DFT results

compound, space group, system, functional, remark, result
ScSbSe3, P21/m, -1% uniaxial strain along [100], HSE06+D3(BJ), -, computed lowest direct bandgap 1.322 eV; E(ε) − E(0) 0.606 meV per atom; uniaxial tensile stress (negative in compression) -0.765 GPa
AuAlSe2, I-42d, -, r2SCAN meta-GGA, -, ΔEf -0.56 eV/atom
B3AlN2As2, Cm, -, PET-OMat-S (machine-learned potential), -, ΔEf -0.19 eV/atom
MoP2, C2/m, +1.5% biaxial strain in the (001) plane, HISS, -, density of states within about 0.2 eV of the Fermi energy 0.134 states/eV per atom; E(ε) − E(0) 8.301 meV per atom; mean in-plane normal stress in the tension-positive convention 6.064 GPa
HfZr2N, C2, -1% uniaxial strain along [100], r2SCAN meta-GGA, -, average volume per atom 17.9 Å³/atom
MnGaSn, I4mm, -, PBEsol+SOC, -, density of states within about 0.4 eV of the Fermi energy 0.685 states/eV per atom; largest on-site spin moment 3.200 μB; maximum magnitude of the site-projected orbital moment 0.039 μB
GeSi5N8, F-43m, +0.8% uniaxial strain along [111], GAM, -, computed VBM–CBM gap 3.61 eV
Sc4As3Se, Cmmm, -, DFT-LDA, doubtful: it includes the strain energy of another functional's geometry, ΔEf -1.56 eV/atom
La3LuN2Se2F2, Cm, -, r2SCAN meta-GGA, -, electron effective mass 0.69 m0
IrPt2Cu, Pmmm, -, MN15-L, -, density of states within about 0.2 eV of the Fermi energy 0.961 states/eV per atom; avg. Fermi velocity vF 3.137 10⁵ m/s
AgAuIn2S4, I-4, -, PET-OMat-S (machine-learned potential), without LO-TO splitting, highest Γ-point phonon frequency 294 1/cm
YZn2, P-62m, -, r²SCAN+SOC, -, density of states within about 0.2 eV of the Fermi energy 0.752 states/eV per atom